Relaxed structures from a DFT study of Pb on Cd's site in Mg3CdTe4 (P-43m)

They can include metastable forms and reference structures, such as a clean host or a free molecule. Learned potentials proposed many of the starting structures, and made any amorphous part.

A periodic cell (Cd5Mg18PbTe24, charge +2), relaxed in r2SCAN+rVV10 with forces of up to 0.12 eV/Å left:
48
Lattice="6.4584 -6.4584 6.4584 6.4584 -6.4584 -6.4584 6.4584 12.9167 0" pbc="T T T"
Te 8.149 -4.775 -4.781
Te 11.284 -1.65 -4.814
Te 8.087 1.653 -4.81
Te 11.22 4.776 -4.783
Mg 9.688 0.001 -3.254
Mg 9.754 -6.509 -3.173
Mg 6.41 -3.158 -3.179
Mg 12.959 3.164 -3.181
Mg 9.619 6.514 -3.176
Te 11.225 -11.225 -1.684
Te 8.145 11.223 -1.686
Te 4.828 -4.822 -1.643
Te 11.272 -4.796 -1.636
Te 8.121 -1.637 -1.648
Te 14.516 -1.623 -1.62
Te 4.854 1.619 -1.618
Te 11.254 1.638 -1.646
Te 8.101 4.798 -1.641
Te 14.544 4.824 -1.644
Mg 16.075 -3.288 -0.079
Mg 3.296 3.285 -0.077
Cd 6.458 -6.458 0.007
Cd 12.914 -6.414 -0.006
Mg 9.697 -3.209 0.01
Pb 0.002 -0.003 -0.001
Cd 6.506 -0.008 0.001
Cd 12.87 0.006 0.002
Mg 9.673 3.211 0.007
Cd 6.463 6.412 -0.007
Mg 9.634 -9.625 0.074
Mg 9.738 9.628 0.072
Te 11.283 -8.066 1.638
Te 8.087 -4.82 1.614
Te 4.834 -1.633 1.632
Te 11.275 -1.628 1.647
Te 8.096 1.629 1.645
Te 14.534 1.638 1.633
Te 11.28 4.826 1.613
Te 8.088 8.072 1.638
Mg 9.732 -6.371 3.19
Mg 6.537 -3.171 3.186
Mg 12.901 -3.22 3.223
Mg 9.684 0 3.227
Mg 6.467 3.22 3.221
Mg 12.828 3.174 3.184
Mg 9.632 6.372 3.189
Te 8.084 -1.611 4.843
Te 11.289 1.608 4.842

A periodic cell (Cd5Mg18PbTe24), relaxed in r2SCAN+rVV10:
48
Lattice="6.4584 -6.4584 6.4584 6.4584 -6.4584 -6.4584 6.4584 12.9167 0" pbc="T T T"
Te 11.307 -1.594 -4.801
Te 8.069 1.595 -4.794
Te 8.242 -4.666 -4.667
Te 11.137 4.671 -4.679
Mg 9.732 -6.455 -3.176
Mg 6.455 -3.176 -3.177
Mg 12.908 -3.226 -3.222
Mg 9.69 -0.001 -3.205
Mg 6.456 3.225 -3.224
Mg 12.92 3.182 -3.18
Mg 9.643 6.456 -3.183
Te 4.845 -4.845 -1.644
Te 11.314 -4.82 -1.595
Te 14.564 -1.654 -1.641
Te 8.096 -1.606 -1.59
Te 11.282 1.608 -1.592
Te 4.803 1.651 -1.641
Te 8.064 4.816 -1.606
Te 14.526 4.847 -1.64
Cd 6.456 -6.456 0.014
Cd 12.94 -6.484 -0.002
Mg 3.273 -3.257 -0.008
Mg 16.095 -3.287 0.007
Mg 9.687 -3.234 0.006
Cd 12.921 -0.049 0.001
Cd 6.454 0.051 -0.001
Mg 9.686 3.233 0.003
Mg 3.276 3.286 0.009
Mg 16.097 3.259 -0.004
Cd 6.439 6.481 -0.013
Te 11.299 -8.116 1.605
Te 8.094 -4.823 1.637
Te 11.28 -1.652 1.646
Te 4.812 -1.593 1.604
Te 14.557 1.597 1.608
Te 8.09 1.657 1.645
Te 11.274 4.826 1.634
Te 8.07 8.118 1.599
Mg 9.733 -6.456 3.179
Mg 6.466 -3.171 3.17
Mg 9.681 -0.002 3.21
Mg 12.896 3.172 3.172
Mg 9.631 6.454 3.175
Te 4.677 -4.668 4.649
Te 14.682 4.671 4.653
Te 8.11 -1.64 4.809
Te 11.257 1.634 4.808
Pb 6.458 -6.449 6.452

A periodic cell (Cd5Mg18PbTe24, charge -2), relaxed in r2SCAN+rVV10 with forces of up to 0.13 eV/Å left:
48
Lattice="6.4584 -6.4584 6.4584 6.4584 -6.4584 -6.4584 6.4584 12.9167 0" pbc="T T T"
Te 8.029 -4.886 -4.869
Te 11.22 -1.67 -4.818
Te 11.096 4.632 -4.441
Mg 9.632 -6.401 -3.278
Mg 6.551 -3.244 -3.279
Mg 9.657 0.059 -3.3
Mg 12.834 -3.272 -3.242
Mg 13.002 3.136 -3.164
Mg 9.623 6.559 -3.16
Te 11.048 -10.975 -1.815
Te 1.944 -1.819 -1.802
Te 8.105 -1.591 -1.652
Te 4.852 1.705 -1.667
Te 8.13 -8.083 -1.622
Te 11.263 -4.873 -1.619
Te 4.868 -4.763 -1.63
Te 14.379 -1.663 -1.633
Te 11.297 1.546 -1.611
Te 8.032 4.839 -1.621
Mg 16.473 -2.915 -0.299
Cd 6.477 -6.443 -0.094
Mg 9.673 3.206 -0.102
Cd 13.003 -6.417 0.019
Mg 9.671 -3.237 -0.033
Cd 6.447 0.038 -0.045
Cd 12.943 0.029 0.113
Mg 3.163 3.157 0.055
Mg 16.084 3.26 0.129
Cd 6.479 6.434 0.11
Mg 9.709 9.62 0.108
Te 14.671 -4.719 1.486
Te 11.271 4.814 1.464
Te 11.365 -8.058 1.617
Te 8.083 -4.828 1.632
Te 11.259 -1.686 1.628
Te 4.84 -1.562 1.612
Te 8.095 1.649 1.628
Te 8.175 7.953 1.73
Te 14.419 1.735 1.764
Mg 12.998 -3.251 3.147
Mg 9.771 -6.425 3.199
Mg 6.459 -3.173 3.196
Mg 9.661 -0.057 3.201
Mg 12.619 3.499 3.514
Mg 9.919 6.172 3.478
Te 8.101 -1.661 4.825
Te 11.277 1.453 4.831
Pb 12.317 5.875 5.898

A periodic cell (Cd5Mg18PbTe24, charge -1, atomic moments summing to 0.4 μB), relaxed in r2SCAN+rVV10:
48
Lattice="6.4584 -6.4584 6.4584 6.4584 -6.4584 -6.4584 6.4584 12.9167 0" pbc="T T T"
Te 7.956 -4.957 -4.947
Te 11.231 -1.666 -4.794
Te 11.093 4.634 -4.448
Mg 9.614 -6.383 -3.294
Mg 6.545 -3.289 -3.292
Mg 12.908 -3.235 -3.225
Mg 9.67 0.021 -3.232
Mg 6.504 3.234 -3.236
Mg 12.97 3.16 -3.113
Mg 9.634 6.523 -3.11
Te 11.104 -10.975 -1.845
Te 1.93 -1.791 -1.821
Te 11.266 -4.831 -1.651
Te 8.107 -8.052 -1.611
Te 4.876 -4.795 -1.61
Te 14.558 -1.651 -1.643
Te 8.093 -1.634 -1.646
Te 11.286 1.568 -1.567
Te 4.833 1.701 -1.637
Te 8.047 4.837 -1.565
Cd 12.936 -6.466 -0.052
Cd 6.458 0.03 -0.053
Mg 9.685 -3.231 -0.015
Mg 16.215 -3.167 0.015
Cd 12.934 -0.065 0.028
Mg 9.705 3.24 0.001
Cd 6.384 6.439 0.041
Cd 12.914 6.457 -0.008
Mg 9.661 -9.627 0.06
Mg 3.291 -3.251 0.064
Mg 3.151 3.154 0.078
Te 11.362 -8.085 1.617
Te 8.1 -4.818 1.633
Te 14.548 -4.827 1.591
Te 4.84 -1.547 1.617
Te 8.096 1.64 1.628
Te 14.535 1.613 1.632
Te 11.292 4.834 1.636
Te 8.062 8.071 1.619
Te 11.276 -1.666 1.651
Mg 9.793 -6.41 3.175
Mg 6.506 -3.127 3.171
Mg 9.709 0.017 3.22
Mg 9.706 6.468 3.248
Mg 12.927 3.261 3.262
Te 8.153 -1.628 4.818
Te 11.289 1.636 4.829
Pb 12.315 5.876 5.907

A periodic cell (Cd5Mg18PbTe24, charge +1, atomic moments summing to 0.6 μB), relaxed in r2SCAN+rVV10:
48
Lattice="6.4584 -6.4584 6.4584 6.4584 -6.4584 -6.4584 6.4584 12.9167 0" pbc="T T T"
Te 11.295 -1.627 -4.808
Te 8.075 1.628 -4.807
Te 8.196 -4.72 -4.726
Te 11.172 4.724 -4.728
Mg 9.745 -6.484 -3.179
Mg 6.432 -3.169 -3.184
Mg 9.687 0.001 -3.237
Mg 12.936 3.173 -3.185
Mg 9.626 6.489 -3.181
Te 4.838 -4.834 -1.646
Te 11.289 -4.804 -1.62
Te 8.11 -1.624 -1.627
Te 14.535 -1.635 -1.628
Te 4.837 1.634 -1.625
Te 11.264 1.624 -1.625
Te 8.084 4.805 -1.624
Te 14.535 4.834 -1.649
Cd 6.458 -6.46 0.007
Cd 12.922 -6.445 -0.007
Mg 3.28 -3.277 0.037
Mg 16.085 -3.284 -0.038
Mg 9.689 -3.22 0.007
Cd 6.488 0.013 0.001
Cd 12.886 -0.017 0.001
Mg 9.682 3.221 0.006
Mg 3.285 3.283 -0.038
Mg 16.091 3.278 0.038
Cd 6.454 6.442 -0.007
Te 11.288 -8.089 1.622
Te 8.09 -4.824 1.626
Te 4.827 -1.617 1.619
Te 11.274 -1.639 1.646
Te 8.097 1.641 1.646
Te 14.54 1.621 1.619
Te 11.278 4.827 1.625
Te 8.082 8.092 1.622
Mg 9.736 -6.409 3.189
Mg 6.503 -3.176 3.184
Mg 12.907 -3.224 3.228
Mg 9.685 0.001 3.225
Mg 6.462 3.224 3.226
Mg 12.864 3.179 3.185
Mg 9.634 6.412 3.189
Te 4.718 -4.715 4.717
Te 14.653 4.716 4.715
Te 8.095 -1.624 4.828
Te 11.278 1.622 4.83
Pb 6.456 -6.457 6.455

A periodic cell (Cd5Mg18PbTe24), relaxed in r2SCAN+rVV10 with forces of up to 0.19 eV/Å left:
48
Lattice="6.4584 -6.4584 6.4584 6.4584 -6.4584 -6.4584 6.4584 12.9167 0" pbc="T T T"
Te 8.112 1.556 -4.792
Te 8.26 -4.691 -4.668
Te 11.194 4.611 -4.672
Mg 9.763 -6.469 -3.181
Mg 6.492 -3.187 -3.169
Mg 9.749 -0.033 -3.205
Mg 12.995 3.141 -3.16
Mg 6.502 3.19 -3.226
Mg 9.702 6.405 -3.192
Te 8.066 -8.036 -1.625
Te 4.835 -4.824 -1.649
Te 11.354 -4.84 -1.595
Te 14.615 -1.666 -1.622
Te 8.137 -1.621 -1.586
Te 4.831 1.637 -1.649
Te 11.338 1.576 -1.583
Te 8.113 4.779 -1.615
Pb 12.859 -12.82 -0.016
Mg 9.635 -9.634 0.002
Cd 12.954 -6.512 0.012
Cd 6.445 -6.416 0.017
Mg 9.727 -3.254 0.01
Mg 16.138 -3.332 0.006
Mg 3.252 -3.232 -0.012
Cd 12.968 -0.063 0.024
Cd 6.491 0.048 -0.02
Mg 9.739 3.209 0.006
Mg 3.303 3.256 0.015
Cd 6.466 6.442 -0.044
Te 11.306 -8.124 1.636
Te 8.116 -4.827 1.64
Te 11.325 -1.677 1.65
Te 4.84 -1.587 1.576
Te 8.137 1.63 1.641
Te 14.61 1.583 1.631
Te 11.323 4.809 1.638
Te 8.09 8.076 1.571
Te 4.9 4.826 1.651
Mg 9.72 -6.472 3.212
Mg 6.484 -3.165 3.156
Mg 9.71 -0.041 3.21
Mg 6.511 3.208 3.245
Mg 12.949 3.172 3.197
Mg 9.655 6.428 3.155
Te 4.619 -4.609 4.588
Te 14.61 4.758 4.742
Te 8.127 -1.664 4.824
Te 11.293 1.602 4.789

A periodic cell (Cd5Mg18PbTe24, charge -2), relaxed in r2SCAN+rVV10 with forces of up to 0.15 eV/Å left:
48
Lattice="6.4584 -6.4584 6.4584 6.4584 -6.4584 -6.4584 6.4584 12.9167 0" pbc="T T T"
Pb 6.025 -5.958 -5.73
Te 8.096 1.547 -4.8
Te 8.513 -4.504 -4.566
Te 11.066 4.432 -4.623
Mg 10.165 6.853 -3.571
Mg 6.067 -3.668 -3.522
Mg 9.632 -0.144 -3.198
Mg 6.568 3.278 -3.219
Mg 9.752 -6.461 -3.141
Mg 12.899 3.101 -3.135
Te 8.233 4.981 -1.792
Te 7.92 -1.769 -1.734
Te 14.574 -1.676 -1.652
Te 4.898 1.656 -1.69
Te 11.37 -4.821 -1.57
Te 11.225 1.496 -1.581
Te 14.486 4.853 -1.633
Te 11.22 8.134 -1.333
Mg 16.121 -3.368 -0.052
Mg 9.613 -3.225 -0.089
Cd 6.518 -0.027 -0.069
Mg 3.37 3.29 -0.068
Mg 9.646 3.282 -0.115
Cd 6.581 6.447 -0.091
Cd 12.956 -6.521 0.025
Mg 3.107 -3.068 0.042
Cd 12.902 -0.101 0.019
Mg 16.118 3.207 -0.005
Cd 12.91 6.432 0.11
Te 11.217 -8.052 1.588
Te 11.253 -1.724 1.623
Te 4.841 -1.557 1.637
Te 14.473 1.626 1.581
Te 8.107 1.655 1.578
Te 11.256 4.737 1.643
Te 4.928 4.898 1.597
Te 8.076 8.102 1.642
Te 8.142 -4.829 1.651
Mg 6.459 -3.217 3.161
Mg 9.705 0.002 3.156
Mg 6.458 3.214 3.194
Mg 9.688 6.443 3.174
Mg 9.68 -6.499 3.283
Mg 12.989 3.245 3.263
Te 4.702 -4.697 4.658
Te 8.032 -8.026 4.818
Te 8.125 -1.641 4.778
Te 11.305 1.583 4.769

A periodic cell (Cd5Mg18PbTe24, charge -1, atomic moments summing to 0.3 μB), relaxed in r2SCAN+rVV10 with forces of up to 0.17 eV/Å left:
48
Lattice="6.4584 -6.4584 6.4584 6.4584 -6.4584 -6.4584 6.4584 12.9167 0" pbc="T T T"
Pb 12.951 6.42 -5.763
Te 11.318 -1.556 -4.822
Te 8.051 1.555 -4.821
Te 8.418 -4.451 -4.536
Te 10.941 4.457 -4.53
Mg 9.718 -6.459 -3.212
Mg 6.423 -3.164 -3.19
Mg 12.903 -3.21 -3.235
Mg 9.687 0.002 -3.2
Mg 6.463 3.209 -3.235
Mg 12.943 3.17 -3.19
Mg 9.642 6.463 -3.204
Te 14.589 -1.632 -1.689
Te 4.783 1.633 -1.681
Te 8.108 -8.101 -1.637
Te 11.347 -4.84 -1.601
Te 8.063 -1.566 -1.577
Te 11.311 1.565 -1.572
Te 8.02 4.836 -1.6
Te 11.265 8.101 -1.636
Mg 16.067 -3.326 -0.053
Mg 9.692 -3.228 -0.051
Mg 3.162 -3.134 -0.087
Mg 16.209 3.137 -0.09
Mg 9.679 3.229 -0.05
Mg 3.299 3.33 -0.054
Cd 6.459 -6.46 -0.02
Cd 12.931 -6.537 -0.006
Cd 12.946 -0.089 0.009
Cd 6.433 0.085 0.007
Cd 6.442 6.533 -0.005
Te 11.257 -8.131 1.587
Te 8.099 -4.803 1.576
Te 11.275 -1.672 1.632
Te 4.797 -1.591 1.574
Te 14.572 1.6 1.577
Te 8.094 1.675 1.632
Te 11.266 4.811 1.575
Te 8.107 8.136 1.586
Mg 6.413 -3.225 3.134
Mg 12.948 3.232 3.133
Mg 9.653 -6.486 3.156
Mg 9.688 0.004 3.186
Mg 9.718 6.501 3.157
Te 4.882 -4.852 4.713
Te 8.089 -1.645 4.748
Te 14.497 4.852 4.703
Te 11.284 1.649 4.755

A periodic cell (Cd11Mg36PbTe48, charge +2), relaxed in r2SCAN+rVV10:
96
Lattice="6.4584 12.9167 6.4584 6.4584 6.4584 -12.9167 -6.4584 12.9167 -6.4584" pbc="T T T"
Mg 0.071 16.087 -16.084
Te 1.626 17.746 -14.531
Cd 0.005 12.927 -12.906
Mg 3.236 16.141 -12.903
Mg -3.222 16.154 -12.904
Cd 0 19.38 -12.876
Mg 3.221 22.598 -12.901
Mg 3.161 9.753 -12.85
Te 4.832 11.296 -11.295
Te 1.632 14.553 -11.28
Te -1.641 17.736 -11.27
Te 4.821 17.744 -11.282
Te 1.637 21.012 -11.272
Te 4.818 24.193 -11.281
Te 8.083 27.45 -11.29
Mg 0.01 9.696 -9.68
Mg 3.227 12.926 -9.684
Mg -3.165 12.977 -9.747
Mg 6.442 16.138 -9.7
Mg 0.011 16.156 -9.688
Mg 3.219 19.364 -9.687
Mg 6.436 22.596 -9.688
Mg 3.223 25.814 -9.69
Mg 3.169 6.52 -9.625
Mg 6.391 9.751 -9.624
Te 4.83 8.085 -8.081
Te 1.648 11.277 -8.101
Te 8.105 11.283 -8.093
Te -1.619 14.542 -8.089
Te 4.824 14.552 -8.1
Te 1.631 17.739 -8.085
Te 8.069 17.744 -8.089
Te 4.811 21.006 -8.102
Te 1.633 24.19 -8.101
Te 8.082 24.199 -8.108
Te 4.808 27.471 -8.102
Cd 0.012 6.467 -6.451
Cd 0.045 12.921 -6.459
Cd 6.443 12.92 -6.464
Mg 3.227 16.14 -6.466
Mg 9.621 16.085 -6.532
Mg -3.161 16.211 -6.531
Cd -0.003 19.38 -6.474
Cd 6.415 19.373 -6.461
Mg 3.223 22.598 -6.476
Mg -3.165 9.626 -6.383
Mg 3.23 9.697 -6.45
Te 1.639 8.094 -4.827
Te -1.609 11.287 -4.833
Te 4.832 11.281 -4.829
Te -4.768 14.591 -4.775
Te 1.647 14.552 -4.822
Te 8.1 14.553 -4.816
Te -1.632 17.741 -4.813
Te 4.816 17.731 -4.826
Te 11.251 17.703 -4.796
Te 1.644 21.011 -4.816
Te 8.078 20.997 -4.833
Te 4.822 24.184 -4.83
Mg 0.064 3.295 -3.295
Mg -0.072 22.543 -3.296
Mg -3.221 6.463 -3.22
Mg 3.235 6.468 -3.232
Mg 0.018 9.682 -3.221
Mg 6.451 9.682 -3.232
Mg -3.158 12.835 -3.161
Mg 3.231 12.906 -3.239
Mg 0.017 16.14 -3.239
Mg 6.441 16.14 -3.236
Mg 3.228 19.355 -3.235
Te 1.667 24.158 -1.666
Te 1.623 4.838 -1.628
Te -1.642 8.106 -1.644
Te 4.819 8.094 -1.634
Te 1.637 11.286 -1.636
Te 4.816 14.548 -1.646
Te -1.636 14.567 -1.638
Te 1.636 17.734 -1.641
Te 8.088 17.726 -1.636
Te -1.632 20.997 -1.632
Te 4.816 21.012 -1.649
Pb 0 0.018 -0.003
Cd 0.001 6.502 0
Mg 3.22 9.68 -0.015
Cd -0.003 12.897 -0.002
Cd 6.456 12.915 -0.042
Mg 3.229 16.138 -0.021
Cd -0.005 19.339 -0.005
Te 1.643 8.104 1.642
Te 4.83 11.286 1.612
Te 8.083 14.539 1.623
Te 1.636 14.565 1.635
Te 4.808 17.742 1.623
Mg 3.22 6.459 3.219
Mg 3.159 12.833 3.159
Te 4.765 14.594 4.767

A periodic cell (Cd11Mg36PbTe48), relaxed in r2SCAN+rVV10 with forces of up to 0.10 eV/Å left:
96
Lattice="6.4584 12.9167 6.4584 6.4584 6.4584 -12.9167 -6.4584 12.9167 -6.4584" pbc="T T T"
Mg -0.001 16.104 -16.104
Te 1.637 17.74 -14.557
Cd 0.004 12.921 -12.916
Mg 3.23 16.142 -12.918
Cd 0.003 19.381 -12.926
Mg 3.231 22.612 -12.915
Te 4.821 11.273 -11.286
Te 1.638 14.551 -11.284
Te -1.633 17.742 -11.293
Te 4.826 17.732 -11.287
Te 1.637 21.012 -11.286
Te 4.822 24.21 -11.284
Mg 3.225 12.914 -9.691
Mg 0 16.144 -9.7
Mg 6.455 16.137 -9.692
Mg 3.232 19.372 -9.698
Mg 6.456 22.61 -9.698
Mg 3.223 25.831 -9.684
Mg 6.454 9.732 -9.643
Te 4.816 8.097 -8.099
Te 1.629 11.284 -8.096
Te 8.091 11.317 -8.062
Te 4.815 14.55 -8.1
Te -1.641 14.553 -8.104
Te 1.642 17.727 -8.114
Te 8.097 17.735 -8.102
Te 4.83 21.005 -8.109
Te 1.631 24.193 -8.095
Te 8.071 24.227 -8.11
Te 4.809 27.446 -8.067
Cd 0.004 6.469 -6.465
Mg 3.221 9.689 -6.459
Cd -0.006 12.923 -6.462
Mg 3.228 16.145 -6.463
Mg 9.64 16.103 -6.456
Mg -3.185 16.188 -6.463
Cd 0.017 19.376 -6.493
Cd 6.465 19.375 -6.467
Mg 3.239 22.6 -6.474
Mg 9.647 22.644 -6.469
Cd 6.432 12.921 -6.445
Te 1.653 20.984 -4.865
Te 4.852 24.185 -4.853
Te 1.635 8.094 -4.825
Te -1.643 11.282 -4.832
Te 4.809 11.273 -4.821
Te 8.059 14.528 -4.807
Te 1.634 14.554 -4.827
Te 4.829 17.737 -4.835
Te -1.601 17.776 -4.831
Te 8.107 21.006 -4.832
Te -4.69 14.698 -4.69
Te 11.143 17.608 -4.688
Mg -0.001 22.556 -3.288
Mg 3.274 25.833 -3.282
Mg 3.229 6.456 -3.239
Mg -0.003 9.685 -3.238
Mg 6.457 9.687 -3.235
Mg -3.19 12.918 -3.194
Mg 3.221 12.914 -3.231
Mg 6.447 16.144 -3.225
Mg 0.004 16.154 -3.233
Mg 3.237 19.372 -3.243
Mg 9.644 19.373 -3.188
Mg 6.468 22.602 -3.242
Te 1.766 24.068 -1.789
Te 4.853 20.992 -1.66
Te 1.637 4.815 -1.642
Te -1.638 8.092 -1.643
Te 4.82 8.091 -1.65
Te 1.63 11.273 -1.642
Te 4.812 14.547 -1.636
Te -1.612 14.564 -1.617
Te 1.638 17.749 -1.643
Te 8.068 17.728 -1.611
Te -1.64 21.022 -1.643
Cd -0.003 6.449 -0.008
Mg 3.224 9.678 -0.012
Cd -0.001 12.906 -0.007
Cd 6.456 12.916 -0.004
Mg 9.686 16.145 -0.001
Mg 3.225 16.151 -0.007
Cd 0 19.385 -0.006
Mg 3.268 22.568 -0.017
Te 1.632 8.085 1.629
Te 4.818 11.274 1.625
Te 8.094 14.55 1.633
Te 1.609 14.558 1.604
Te 4.815 17.77 1.604
Te 1.638 21.026 1.63
Mg 3.229 6.456 3.227
Mg 3.189 12.913 3.18
Mg 6.462 16.19 3.174
Mg 3.226 19.379 3.219
Te 4.692 14.693 4.677
Pb 6.458 12.913 6.452

A periodic cell (Cd11Mg36PbTe48, charge +1, atomic moments summing to 0.6 μB), relaxed in r2SCAN+rVV10:
96
Lattice="6.4584 12.9167 6.4584 6.4584 6.4584 -12.9167 -6.4584 12.9167 -6.4584" pbc="T T T"
Mg 0.034 16.092 -16.089
Te 1.63 17.745 -14.542
Mg 3.169 9.747 -12.883
Cd 0.008 12.927 -12.912
Mg 3.235 16.142 -12.912
Mg -3.227 16.15 -12.905
Cd 0.004 19.382 -12.901
Mg 3.229 22.607 -12.902
Te 4.828 11.289 -11.29
Te 1.638 14.553 -11.281
Te -1.633 17.743 -11.284
Te 4.823 17.74 -11.283
Te 1.637 21.013 -11.278
Te 4.821 24.205 -11.283
Mg 0.013 9.692 -9.689
Mg -3.167 12.95 -9.747
Mg 3.227 12.921 -9.684
Mg 6.449 16.137 -9.697
Mg 0.008 16.155 -9.695
Mg 3.227 19.371 -9.694
Mg 6.441 22.605 -9.695
Mg 3.22 25.818 -9.685
Mg 3.171 6.492 -9.629
Mg 6.422 9.748 -9.627
Te 4.826 8.09 -8.087
Te 1.637 11.284 -8.095
Te 8.107 11.301 -8.075
Te -1.623 14.549 -8.095
Te 4.82 14.554 -8.097
Te 1.64 17.737 -8.098
Te 8.08 17.74 -8.093
Te 4.821 21.004 -8.107
Te 1.63 24.191 -8.096
Te 8.076 24.212 -8.115
Te 4.802 27.458 -8.084
Cd 0.009 6.467 -6.454
Mg 3.226 9.696 -6.454
Cd 0.02 12.924 -6.458
Cd 6.436 12.918 -6.455
Mg 3.228 16.145 -6.462
Mg 9.622 16.086 -6.495
Mg -3.166 16.206 -6.497
Cd 0.007 19.377 -6.484
Cd 6.438 19.373 -6.465
Mg 3.233 22.598 -6.481
Mg -3.168 9.632 -6.425
Te 1.639 8.095 -4.824
Te -1.622 11.287 -4.83
Te 4.821 11.279 -4.822
Te 8.076 14.538 -4.806
Te 1.641 14.556 -4.823
Te 4.826 17.734 -4.831
Te -1.615 17.759 -4.814
Te 1.655 20.996 -4.842
Te 8.087 21 -4.834
Te 4.838 24.18 -4.844
Te -4.718 14.658 -4.719
Te 11.179 17.641 -4.729
Mg 0.036 3.289 -3.292
Mg -0.034 22.545 -3.296
Mg -3.227 6.468 -3.229
Mg 3.237 6.464 -3.236
Mg 0.008 9.684 -3.226
Mg 6.457 9.686 -3.234
Mg -3.169 12.877 -3.172
Mg 3.226 12.913 -3.234
Mg 0.016 16.149 -3.233
Mg 6.438 16.139 -3.228
Mg 3.234 19.359 -3.241
Te 4.836 20.998 -1.659
Te 1.736 24.095 -1.74
Te 1.631 4.831 -1.634
Te -1.638 8.099 -1.641
Te 4.823 8.096 -1.641
Te 1.637 11.282 -1.638
Te 4.813 14.546 -1.638
Te -1.623 14.572 -1.626
Te 1.637 17.746 -1.64
Te 8.076 17.72 -1.624
Te -1.631 21.011 -1.633
Cd 0 6.476 -0.003
Mg 3.223 9.68 -0.01
Cd -0.001 12.901 -0.004
Cd 6.455 12.914 -0.023
Mg 3.225 16.147 -0.018
Cd -0.001 19.362 -0.004
Te 1.638 8.095 1.636
Te 4.828 11.283 1.62
Te 8.086 14.54 1.627
Te 1.622 14.568 1.62
Te 4.805 17.755 1.616
Te 1.63 21.008 1.628
Mg 3.227 6.465 3.225
Mg 3.169 12.874 3.167
Te 4.715 14.658 4.713
Pb 6.459 12.918 6.451

A periodic cell (Cd5Mg18PbTe24, charge +2), relaxed in HSE06:
48
Lattice="6.4584 -6.4584 6.4584 6.4584 -6.4584 -6.4584 6.4584 12.9167 0" pbc="T T T"
Te 8.122 -4.798 -4.801
Te 11.278 -1.65 -4.816
Te 8.093 1.653 -4.815
Te 11.246 4.8 -4.802
Mg 9.687 0.002 -3.251
Mg 9.755 -6.516 -3.176
Mg 6.401 -3.16 -3.179
Mg 12.967 3.163 -3.18
Mg 9.615 6.521 -3.177
Te 1.665 -1.666 -1.66
Te 8.114 -1.642 -1.652
Te 17.706 1.665 -1.656
Te 4.823 -4.821 -1.638
Te 11.268 -4.804 -1.641
Te 14.516 -1.621 -1.62
Te 4.856 1.619 -1.618
Te 11.26 1.643 -1.649
Te 8.104 4.804 -1.644
Te 14.55 4.822 -1.64
Mg 16.076 -3.287 -0.082
Mg 3.295 3.286 -0.08
Cd 6.458 -6.459 0.003
Cd 12.914 -6.41 -0.006
Mg 9.696 -3.211 0.006
Pb 0 -0.002 0.001
Cd 6.51 -0.008 -0.001
Cd 12.864 0.004 -0.001
Mg 9.674 3.213 0.005
Cd 6.462 6.408 -0.007
Mg 9.632 -9.627 0.08
Mg 9.738 9.629 0.079
Te 11.281 -8.065 1.637
Te 8.086 -4.824 1.615
Te 4.841 -1.637 1.633
Te 11.272 -1.627 1.644
Te 8.099 1.628 1.644
Te 14.527 1.64 1.633
Te 11.282 4.828 1.615
Te 8.089 8.069 1.637
Mg 9.737 -6.367 3.189
Mg 6.541 -3.174 3.188
Mg 12.905 -3.218 3.22
Mg 9.685 0.001 3.23
Mg 6.463 3.218 3.219
Mg 12.825 3.176 3.187
Mg 9.631 6.369 3.189
Te 8.079 -1.611 4.845
Te 11.293 1.61 4.846

A periodic cell (Cd5Mg18PbTe24, charge +1, net moment 1 μB), relaxed in HSE06 with forces of up to 0.10 eV/Å left:
48
Lattice="6.4584 -6.4584 6.4584 6.4584 -6.4584 -6.4584 6.4584 12.9167 0" pbc="T T T"
Te 11.292 -1.623 -4.811
Te 8.078 1.624 -4.81
Te 8.172 -4.743 -4.748
Te 11.197 4.747 -4.749
Mg 9.739 -6.482 -3.185
Mg 6.432 -3.176 -3.186
Mg 9.686 0.001 -3.23
Mg 12.935 3.179 -3.187
Mg 9.631 6.487 -3.185
Te 4.836 -4.836 -1.642
Te 11.29 -4.814 -1.62
Te 8.101 -1.625 -1.623
Te 14.542 -1.632 -1.63
Te 4.83 1.631 -1.627
Te 11.272 1.625 -1.621
Te 8.083 4.814 -1.623
Te 14.536 4.836 -1.645
Cd 12.924 -6.448 -0.007
Mg 3.276 -3.271 0.033
Mg 16.09 -3.279 -0.034
Mg 9.689 -3.224 0.007
Cd 6.485 0.018 -0.001
Cd 12.889 -0.021 -0.001
Mg 9.682 3.224 0.006
Mg 3.28 3.279 -0.033
Mg 16.094 3.273 0.034
Cd 6.451 6.445 -0.007
Cd 12.916 6.457 0.007
Te 11.29 -8.092 1.619
Te 8.087 -4.827 1.63
Te 4.829 -1.615 1.617
Te 11.274 -1.637 1.646
Te 8.097 1.639 1.646
Te 14.54 1.618 1.617
Te 11.282 4.829 1.629
Te 8.079 8.095 1.619
Mg 9.733 -6.416 3.189
Mg 6.497 -3.18 3.186
Mg 12.909 -3.226 3.229
Mg 9.686 0.002 3.228
Mg 6.46 3.226 3.228
Mg 12.871 3.183 3.187
Mg 9.637 6.419 3.188
Te 4.739 -4.739 4.74
Te 14.631 4.74 4.737
Te 8.091 -1.629 4.828
Te 11.281 1.628 4.831
Pb 12.916 6.457 6.452
